First-principles data

Task: estimate the HSE06 on r²SCAN geometries result for a Zn atom (bonded to 4 O; 2.70 Å from the defect) at interstitial H (charge -1; as a hydroxyl; nearest metals In at 2.5 Å, In at 2.7 Å, Zn at 2.7 Å, In at 2.7 Å and In at 2.9 Å) in amorphous InGaZnO4 of low density (5.53 g/cm³) (remark: such values missed their lab check; a learned potential made the glass; metals trap two of the electrons, and in HSE06 such forms are almost never as stable as charge +1; includes a lasting rearrangement of the glass).
Answer: ⁶⁷Zn quadrupolar coupling constant C_Q 22.9 MHz